Calculations on the oxygen interstitial (O_i) in ReTa5Si2 (P-4m2) with DFT-r2SCAN yield a relaxation volume Ω_rel of an interstitial oxygen atom of 11.7 Å3 and a change in total cell magnetisation on addition of one oxygen atom of 0.00 Bohr magnetons.
Calculations on the oxygen interstitial (O_i) in Os5Ti3Ge2 (R-3m) with DFT-r2SCAN yield a relaxation volume Ω_rel of an interstitial oxygen atom of 10.0 Å3 and a change in total cell magnetisation on addition of one oxygen atom of 0.00 Bohr magnetons.
With DFT-r2SCAN, we obtain for the oxygen interstitial (O_i) in VNb11B12 (Pm) a relaxation volume Ω_rel of an interstitial oxygen atom of 7.2 Å3 and a change in total cell magnetisation on addition of one oxygen atom of 0.00 Bohr magnetons.
Calculations on interstitial oxygen (O_i) in Ti4Cs18O17 (P21/c) with DFT-r2SCAN yield a relaxation volume Ω_rel of an interstitial oxygen atom of 2.6 Å3 and a change in total cell magnetisation on addition of one oxygen atom of 2 Bohr magnetons.
With r²SCAN+U, we obtain for interstitial O in BaSr11Fe8O24 (Cm) a relaxation volume Ω_rel of an interstitial oxygen atom of 0.0 Å3, a change in total cell magnetisation on addition of one oxygen atom of 0.99 Bohr magnetons and a magnitude of ΔV on incorporation of one O atom of 0.0 Å3.